Calculated properties

InGaZnO$_4$ (amorphous), Ga atom (bonded to 5 O; 2.33 Å from the defect) at interstitial H (charge -1; as a hydroxyl; nearest metals Zn at 2.3 Å, Ga at 2.3 Å, In at 2.6 Å, Ga at 2.7 Å and Ga at 3.2 Å); HSE06 on r²SCAN geometries (remark: such values missed their lab check; a learned potential made the glass; it may ionize in a larger cell; metals trap two of the electrons, and in HSE06 such forms are almost never as stable as charge +1; includes a lasting rearrangement of the glass; the sign means little, as η is near 1); quadrupole interaction constant C_Q of the ⁷¹Ga nucleus -16.3 MHz